Calculated properties

Crystal  Symmetry  System  Theory  Net moment [μB/atom]
rhombohedral NdOF  R-3m  ε_biax = -1.5% in the (0001) plane  PBEsol  1.0
L12 Fe3Ga  Pm-3m  -  LDA  1.6